DFT results

A neutral vacancy on the zinc sublattice in Ca2ZnNSb (P4/mmm) (supercell of 30 atoms) was studied in r2SCAN, where its average outward displacement of the defect's nearest neighbors equals 0.335 Å and its maximum displacement of a host atom from its unrelaxed position equals 0.335 Å. A neutral vacancy on the plutonium sublattice in plutonium(III) iodide (Cmcm) (supercell of 24 atoms) was studied in rVV10, where its average outward displacement of the defect's nearest neighbors equals 0.036 Å and its maximum displacement of a host atom from its unrelaxed position equals 0.191 Å. A neutral Zn-on-Te antisite (site 2 of 4) in HgZn5Te6 (R3) (24-atom cell) was studied in r2SCAN, where its average outward displacement of the defect's nearest neighbors equals -0.073 Å and its maximum displacement of a host atom from its unrelaxed position equals 0.094 Å. A neutral vacancy on the germanium sublattice (site 1 of 2) in SnGe3Si6 (I-4m2) (supercell of 30 atoms) was studied in r2SCAN, where its average outward displacement of the defect's nearest neighbors equals -0.164 Å and its maximum displacement of a host atom from its unrelaxed position equals 0.212 Å. Within r2SCAN, a neutral vacancy on the palladium sublattice (next to 8 Au, 2 Mg and 2 Pd) in Mg2Pd5Au5 (C2/m) (supercell of 36 atoms) is found to have an average outward displacement of the defect's nearest neighbors of -0.030 Å and a maximum displacement of a host atom from its unrelaxed position of 0.054 Å. A neutral As-on-Mn antisite in MnRu2As (P4/mmm) (32-atom cell) was studied in r2SCAN, where its average outward displacement of the defect's nearest neighbors equals -0.035 Å and its maximum displacement of a host atom from its unrelaxed position equals 0.090 Å. Neutral antisite titanium on the antimony sublattice in Ti5TaSb2 (P-4m2) (supercell of 32 atoms) was studied in r2SCAN, where its average outward displacement of the defect's nearest neighbors equals -0.067 Å and its maximum displacement of a host atom from its unrelaxed position equals 0.087 Å. Neutral antisite tin on the gallium sublattice (4-fold site) in Sr2Rh4Ga3Sn (P-4m2) (supercell of 30 atoms) was studied in r2SCAN, where its average outward displacement of the defect's nearest neighbors equals 0.086 Å and its maximum displacement of a host atom from its unrelaxed position equals 0.093 Å. Within r2SCAN, a neutral Cd-on-Hg antisite (site 2 of 2) in Cd2Hg2Zn3Te7 (Cm) (42-atom cell) is found to have an average outward displacement of the defect's nearest neighbors of -0.007 Å and a maximum displacement of a host atom from its unrelaxed position of 0.011 Å. A neutral vacancy on the silver sublattice in Ag3VS3Se (R3m) (supercell of 32 atoms) was studied in PBEsol, where its average outward displacement of the defect's nearest neighbors equals -0.190 Å and its maximum displacement of a host atom from its unrelaxed position equals 0.236 Å. Within r2SCAN, neutral antisite silver on the platinum sublattice (site 3 of 5) in Pt12AgZn3 (P4/mmm) (supercell of 32 atoms) is found to have an average outward displacement of the defect's nearest neighbors of 0.011 Å and a maximum displacement of a host atom from its unrelaxed position of 0.048 Å. Neutral antisite gallium on the indium sublattice (site 3 of 4) in In4GaAl2N7 (Cm) (supercell of 28 atoms) was studied in HSE06, where its average outward displacement of the defect's nearest neighbors equals -0.149 Å and its maximum displacement of a host atom from its unrelaxed position equals 0.163 Å.